Compound & Method & Remark & Result & lab value \\
\hline
C2/m Ga2O3(100) on F-43m GaN(110) & r2SCAN+rVV10 with HSE06 band edges & - & barrier height for holes going from Ga$_{2}$O$_{3}$ to GaN -1.48 eV; barrier height for electrons going from GaN to Ga$_{2}$O$_{3}$ -0.316 eV & the interface of GaN with Ga2O3: valence band offset = 1.4 eV (GaN's edge is the higher, polycrystalline Ga2O3, by oxidation, XPS Kraut method), conduction band offset = 0.3 eV (Ga2O3's edge is the higher, electron-beam evaporated Ga2O3, XPS) \\
P6$_{3}$mc CdS(0001)A with an I4/mcm KInTe$_{2}$(100) overlayer & r2SCAN+rVV10 with HSE06 band edges & - & barrier height for holes going from KInTe$_{2}$ to CdS 0.481 eV; barrier height for electrons going from CdS to KInTe$_{2}$ -0.101 eV & - \\
P3$_{2}$21 SiO$_{2}$(01-11) with a P6$_{3}$mc CdS(11-20) overlayer & r2SCAN+rVV10 with HSE06 band edges & - & barrier height for holes going from CdS to SiO$_{2}$ 2.30 eV; barrier height for electrons going from SiO$_{2}$ to CdS -3.37 eV & - \\
R-3m SrCN$_{2}$(01-12) with a Pnma PrScO$_{3}$(100) overlayer & r2SCAN+rVV10 with HSE06 band edges & 4f levels left out & barrier height for holes going from PrScO$_{3}$ to SrCN$_{2}$ -1.40 eV; barrier height for electrons going from SrCN$_{2}$ to PrScO$_{3}$ 0.258 eV & - \\
P-3m1 BaMg$_{2}$P$_{2}$(0001) with an I4/mcm TlInTe$_{2}$(100) overlayer & r2SCAN+rVV10 with HSE06 band edges & - & barrier height for holes going from TlInTe$_{2}$ to BaMg$_{2}$P$_{2}$ -0.737 eV; barrier height for electrons going from BaMg$_{2}$P$_{2}$ to TlInTe$_{2}$ -1.58 eV & - \\
P6$_{3}$mc ZnO(11-20) with a P6$_{3}$mc InN(10-10) overlayer & r2SCAN+rVV10 with HSE06 band edges & - & barrier height for holes going from InN to ZnO 0.949 eV; barrier height for electrons going from ZnO to InN -0.888 eV & the interface of InN with ZnO: valence band offset = 0.82 eV (in size, (0001) face, photoemission), conduction band offset = 1.85 eV (in size, (0001) face, photoemission) \\
Fm-3m HfO2(110) on P21/c SrBiO3(10-1) & r2SCAN+rVV10 with HSE06 band edges & - & barrier height for holes going from HfO$_{2}$ to SrBiO$_{3}$ -1.44 eV; barrier height for electrons going from SrBiO$_{3}$ to HfO$_{2}$ 2.90 eV & - \\
I-42m Ag$_{2}$BaGeS$_{4}$(001) with a Fm-3m CsF(100) overlayer & r2SCAN+rVV10 with HSE06 band edges & - & barrier height for holes going from CsF to Ag$_{2}$BaGeS$_{4}$ -2.60 eV; barrier height for electrons going from Ag$_{2}$BaGeS$_{4}$ to CsF 3.11 eV & - \\
R-3m LaCuO2(01-12) on F-43m GaAs(110), fit 2 & r2SCAN+rVV10 with HSE06 band edges & - & barrier height for holes going from LaCuO$_{2}$ to GaAs -1.21 eV; barrier height for electrons going from GaAs to LaCuO$_{2}$ 1.30 eV & - \\
P-3m1 BaMg$_{2}$Bi$_{2}$(10-11) with a R-3m Ba$_{3}$Nb$_{2}$O$_{8}$(01-15) overlayer, lattice match 2 & r2SCAN+rVV10 with HSE06 band edges & - & barrier height for holes going from Ba$_{3}$Nb$_{2}$O$_{8}$ to BaMg$_{2}$Bi$_{2}$ -4.58 eV; barrier height for electrons going from BaMg$_{2}$Bi$_{2}$ to Ba$_{3}$Nb$_{2}$O$_{8}$ 1.04 eV & - \\
Fddd BaAu2P4(001) on F-43m ZnS(110) & r2SCAN+rVV10 with HSE06 band edges & - & barrier height for holes going from BaAu$_{2}$P$_{4}$ to ZnS 1.14 eV; barrier height for electrons going from ZnS to BaAu$_{2}$P$_{4}$ -1.50 eV & - \\
F-43m GaAs(110) with an I-42d AgInS$_{2}$(110) overlayer & r2SCAN+rVV10 with HSE06 band edges & - & barrier height for holes going from AgInS$_{2}$ to GaAs -0.920 eV; barrier height for electrons going from GaAs to AgInS$_{2}$ -0.772 eV & - \\
Fm-3m LiCl(100) with a Fd-3m Ge(100) overlayer & r2SCAN+rVV10 with HSE06 band edges & - & barrier height for holes going from Ge to LiCl 3.53 eV; barrier height for electrons going from LiCl to Ge -3.70 eV & - \\
Immm Rb$_{2}$PtS$_{2}$(001) with a R-3m NaHoS$_{2}$(10-14) overlayer, lattice match 3 & r2SCAN+rVV10 with HSE06 band edges & 4f levels left out & barrier height for holes going from NaHoS$_{2}$ to Rb$_{2}$PtS$_{2}$ -2.52 eV; barrier height for electrons going from Rb$_{2}$PtS$_{2}$ to NaHoS$_{2}$ -1.82 eV & - \\
P-4m2 CdZnTe$_{2}$(100) [zincblende (110)] with a P4$_{2}$/mnm TiO$_{2}$(110) overlayer & r2SCAN+rVV10 with HSE06 band edges & - & barrier height for holes going from TiO$_{2}$ to CdZnTe$_{2}$ -2.72 eV; barrier height for electrons going from CdZnTe$_{2}$ to TiO$_{2}$ -0.870 eV & - \\
P63/mmc MoTe2(0001) on I-42m Cu2CdSiTe4(001) & r2SCAN+rVV10 with HSE06 band edges & - & barrier height for holes going from MoTe$_{2}$ to Cu$_{2}$CdSiTe$_{4}$ -0.685 eV; barrier height for electrons going from Cu$_{2}$CdSiTe$_{4}$ to MoTe$_{2}$ -0.616 eV & - \\
R-3m NaInSe2(01-12) on P63/mmc MoTe2(0001) & r2SCAN+rVV10 with HSE06 band edges & - & barrier height for holes going from NaInSe$_{2}$ to MoTe$_{2}$ -1.21 eV; barrier height for electrons going from MoTe$_{2}$ to NaInSe$_{2}$ -0.636 eV & - \\
Fd-3m Si(110) with a R-3m RbTbS$_{2}$(10-14) overlayer, lattice match 2 & r2SCAN+rVV10 with HSE06 band edges & 4f levels left out & barrier height for holes going from RbTbS$_{2}$ to Si -1.70 eV; barrier height for electrons going from Si to RbTbS$_{2}$ 0.313 eV & - \\
I-42d CuGaSe$_{2}$(101) with a Cmcm KCuO$_{2}$(010) overlayer, lattice match 2 & r2SCAN+rVV10 with HSE06 band edges & - & barrier height for holes going from KCuO$_{2}$ to CuGaSe$_{2}$ 0.576 eV; barrier height for electrons going from CuGaSe$_{2}$ to KCuO$_{2}$ 2.16 eV & - \\
Fd-3m Si(110) with a Pm-3m SrZrO$_{3}$(100) overlayer, lattice match 2 & r2SCAN+rVV10 with HSE06 band edges & - & barrier height for holes going from SrZrO$_{3}$ to Si -3.97 eV; barrier height for electrons going from Si to SrZrO$_{3}$ -0.238 eV & - \\
P-3m1 Mg$_{3}$Sb$_{2}$(0001) with a R3m InSe(0001) overlayer, lattice match 2 & r2SCAN+rVV10 with HSE06 band edges & - & barrier height for holes going from InSe to Mg$_{3}$Sb$_{2}$ -1.62 eV; barrier height for electrons going from Mg$_{3}$Sb$_{2}$ to InSe -1.01 eV & - \\
P-3m1 Cs2PtC2(10-10) on Fm-3m SrS(100) & r2SCAN+rVV10 with HSE06 band edges & - & barrier height for holes going from Cs$_{2}$PtC$_{2}$ to SrS 3.15 eV; barrier height for electrons going from SrS to Cs$_{2}$PtC$_{2}$ 1.25 eV & - \\
R-3 MgTiO3(0001) on F-43m AlSb(111)B & r2SCAN+rVV10 with HSE06 band edges & - & barrier height for holes going from MgTiO$_{3}$ to AlSb -4.43 eV; barrier height for electrons going from AlSb to MgTiO$_{3}$ -0.722 eV & - \\
F-43m InAs(100) on P63/mmc MoTe2(0001), fit 2 & r2SCAN+rVV10 with HSE06 band edges & - & barrier height for holes going from InAs to MoTe$_{2}$ 0.712 eV; barrier height for electrons going from MoTe$_{2}$ to InAs -0.206 eV & - \\
Fm-3m K$_{2}$SnCl$_{6}$(111) with a P-3m1 HfS$_{2}$(0001) overlayer & r2SCAN+rVV10 with HSE06 band edges & - & barrier height for holes going from HfS$_{2}$ to K$_{2}$SnCl$_{6}$ 1.22 eV; barrier height for electrons going from K$_{2}$SnCl$_{6}$ to HfS$_{2}$ -0.629 eV & - \\
Fm-3m Ar(111) with a Fm-3m CdF$_{2}$(111) overlayer, lattice match 4 & r2SCAN+rVV10 with HSE06 band edges & - & barrier height for holes going from CdF$_{2}$ to Ar 1.28 eV; barrier height for electrons going from Ar to CdF$_{2}$ -3.91 eV & - \\
Fd-3m Si(111) with a R-3m NaHF$_{2}$(01-12) overlayer & r2SCAN+rVV10 with HSE06 band edges & - & barrier height for holes going from NaHF$_{2}$ to Si -5.84 eV; barrier height for electrons going from Si to NaHF$_{2}$ 2.46 eV & - \\
F-43m GaAs(110) with an I4/mmm Li$_{2}$CN$_{2}$(101) overlayer & r2SCAN+rVV10 with HSE06 band edges & - & barrier height for holes going from Li$_{2}$CN$_{2}$ to GaAs -1.18 eV; barrier height for electrons going from GaAs to Li$_{2}$CN$_{2}$ 2.44 eV & - \\
Fd-3m CoCr$_{2}$O$_{4}$(100) with a P4/nmm LaOBr(001) overlayer & r2SCAN+rVV10 with HSE06 band edges & - & barrier height for holes going from LaOBr to CoCr$_{2}$O$_{4}$ -0.506 eV; barrier height for electrons going from CoCr$_{2}$O$_{4}$ to LaOBr 0.666 eV & - \\
F-43m InP(110) on F-43m TiNiSn(110) & r2SCAN+rVV10 with HSE06 band edges & - & barrier height for holes going from InP to TiNiSn -0.801 eV; barrier height for electrons going from TiNiSn to InP -0.0144 eV & - \\
F-43m AlSb(110) with a Pa-3 ZnSe$_{2}$(110) overlayer, lattice match 2 & r2SCAN+rVV10 with HSE06 band edges & - & barrier height for holes going from ZnSe$_{2}$ to AlSb -0.533 eV; barrier height for electrons going from AlSb to ZnSe$_{2}$ -0.435 eV & - \\
R-3m Bi2Se3(0001) on P21/m V2O5(001) & r2SCAN+rVV10 with HSE06 band edges & - & barrier height for holes going from Bi$_{2}$Se$_{3}$ to V$_{2}$O$_{5}$ 2.44 eV; barrier height for electrons going from V$_{2}$O$_{5}$ to Bi$_{2}$Se$_{3}$ -0.176 eV & - \\